{"formula": "ZrTa2N", "sg": "P4/nmm", "case": "(001) surface", "xc": "r2SCAN", "adsorption energy E_ads of H at the r2SCAN level [eV]": 0.19, "E_ads of OH (r2SCAN) [eV]": -1.245, "r2SCAN adsorption energy of H relative to that of OH [eV]": 1.43}
{"formula": "(210) MnP-type PtGe surface", "case": "slab: large", "xc": "r2SCAN", "adsorption energy E_ads of H at the r2SCAN level [eV]": -0.36, "adsorption energy E_ads of O at the r2SCAN level [eV]": 0.75, "r2SCAN adsorption energy of H relative to that of O [eV]": -1.11}
{"formula": "(100) antiperovskite Ni3InN surface", "xc": "r2SCAN", "adsorption energy E_ads of H at the r2SCAN level [eV]": -0.21}
{"formula": "(210) ErPtGa surface", "sg": "Pnma, No. 62", "xc": "r2SCAN", "adsorption energy E_ads of H at the r2SCAN level [eV]": -0.61, "adsorption energy E_ads of S at the r2SCAN level [eV]": -2.279, "r2SCAN adsorption energy of H relative to that of S [eV]": 1.67}
{"formula": "(110) Li2Rh3B2 surface", "sg": "Pbam, No. 55", "xc": "r2SCAN", "adsorption energy E_ads of H at the r2SCAN level [eV]": -0.88, "adsorption energy E_ads of S at the r2SCAN level [eV]": -2.658, "r2SCAN adsorption energy of H relative to that of S [eV]": 1.78}
{"formula": "(010) Cu2GeTe3 surface", "sg": "Imm2, No. 44", "case": "slab: large", "xc": "r2SCAN", "adsorption energy E_ads of H at the r2SCAN level [eV]": 0.62}
{"formula": "Ca2RhZn6", "sg": "P-3m1", "case": "(0001) surface, slab: large", "xc": "r2SCAN", "adsorption energy E_ads of H at the r2SCAN level [eV]": -0.30, "E_ads of CO (r2SCAN) [eV]": -0.538, "r2SCAN adsorption energy of H relative to that of CO [eV]": 0.24}
{"formula": "(100) La4Mg3Ir2 surface", "sg": "P2/m, No. 10", "xc": "r2SCAN", "adsorption energy E_ads of H at the r2SCAN level [eV]": -0.56, "E_ads of CH3 (r2SCAN) [eV]": 0.20, "r2SCAN adsorption energy of H relative to that of CH3 [eV]": -0.76}
{"formula": "MgCoO3", "sg": "Cmcm", "case": "(011) surface", "xc": "r2SCAN", "adsorption energy E_ads of H at the r2SCAN level [eV]": -2.20, "E_ads of CH3 (r2SCAN) [eV]": -1.06, "r2SCAN adsorption energy of H relative to that of CH3 [eV]": -1.15}
{"formula": "ZrPtSi", "sg": "Pnma", "case": "(210) surface", "xc": "r2SCAN", "adsorption energy E_ads of H at the r2SCAN level [eV]": -0.54, "E_ads of CO (r2SCAN) [eV]": -1.485, "r2SCAN adsorption energy of H relative to that of CO [eV]": 0.94}
{"formula": "NbGe", "sg": "P213, No. 198", "xc": "r2SCAN", "remark": "−0.72 eV on another face", "adsorption energy E_ads of H at the r2SCAN level [eV]": -0.453}
{"formula": "(20-21) ErFe3Ge2 surface", "sg": "P6/mmm, No. 191", "case": "slab: large", "xc": "r2SCAN", "adsorption energy E_ads of H at the r2SCAN level [eV]": -0.79, "adsorption energy E_ads of N at the r2SCAN level [eV]": -0.69, "r2SCAN adsorption energy of H relative to that of N [eV]": -0.09}
{"formula": "(10-10) Hf2GaC surface", "sg": "P63/mmc, No. 194", "case": "slab: large", "xc": "r2SCAN", "adsorption energy E_ads of H at the r2SCAN level [eV]": -0.85, "adsorption energy E_ads of N at the r2SCAN level [eV]": -2.17, "r2SCAN adsorption energy of H relative to that of N [eV]": 1.32}
{"formula": "(010) Mn5Al surface", "sg": "Cmmm, No. 65", "xc": "r2SCAN", "adsorption energy E_ads of H at the r2SCAN level [eV]": -0.46, "adsorption energy E_ads of N at the r2SCAN level [eV]": -1.99, "r2SCAN adsorption energy of H relative to that of N [eV]": 1.53}
{"formula": "(110) C16 CuAl2 surface", "xc": "r2SCAN", "adsorption energy E_ads of H at the r2SCAN level [eV]": -0.297, "E_ads of CO (r2SCAN) [eV]": -0.61, "r2SCAN adsorption energy of H relative to that of CO [eV]": 0.31}
{"formula": "TiMoB", "sg": "Cmcm", "case": "(010) surface", "xc": "r2SCAN", "adsorption energy E_ads of H at the r2SCAN level [eV]": -0.81, "E_ads of OH (r2SCAN) [eV]": -1.865, "r2SCAN adsorption energy of H relative to that of OH [eV]": 1.06}
{"formula": "Ti3CN2", "sg": "Immm, No. 71", "xc": "r2SCAN", "adsorption energy E_ads of H at the r2SCAN level [eV]": 0.21, "E_ads of OH (r2SCAN) [eV]": -0.752, "r2SCAN adsorption energy of H relative to that of OH [eV]": 0.96}
{"formula": "FeNi9Ga2", "sg": "P4/mmm", "case": "(113) surface", "xc": "r2SCAN", "adsorption energy E_ads of H at the r2SCAN level [eV]": -0.80, "adsorption energy E_ads of Cl at the r2SCAN level [eV]": -1.75, "r2SCAN adsorption energy of H relative to that of Cl [eV]": 0.94}
{"formula": "(100) Zr3Pt4Sb4 surface", "sg": "I-42m, No. 121", "xc": "r2SCAN", "adsorption energy E_ads of H at the r2SCAN level [eV]": -0.65, "E_ads of CO (r2SCAN) [eV]": -1.60, "r2SCAN adsorption energy of H relative to that of CO [eV]": 0.95}
{"formula": "(100) Ta6C5 surface", "sg": "C2/m, No. 12", "case": "slab: large", "xc": "r2SCAN", "adsorption energy E_ads of H at the r2SCAN level [eV]": -1.088}
{"formula": "(001) NbGeAs surface", "sg": "P4/nmm, No. 129", "xc": "r2SCAN", "adsorption energy E_ads of H at the r2SCAN level [eV]": -0.091}
{"formula": "Ni5Si2", "sg": "Cccm", "xc": "r2SCAN", "adsorption energy E_ads of H at the r2SCAN level [eV]": -0.64, "adsorption energy E_ads of O at the r2SCAN level [eV]": -0.30, "r2SCAN adsorption energy of H relative to that of O [eV]": -0.34}
{"formula": "LaAu3", "sg": "P63/mmc", "case": "(10-10) surface", "xc": "r2SCAN", "adsorption energy E_ads of H at the r2SCAN level [eV]": -0.123, "E_ads of CO (r2SCAN) [eV]": -0.58, "r2SCAN adsorption energy of H relative to that of CO [eV]": 0.46}
{"formula": "(101) HfCoZn surface", "sg": "Imma, No. 74", "case": "slab: large", "xc": "r2SCAN", "adsorption energy E_ads of H at the r2SCAN level [eV]": -1.06, "E_ads of OH (r2SCAN) [eV]": -2.749, "r2SCAN adsorption energy of H relative to that of OH [eV]": 1.68}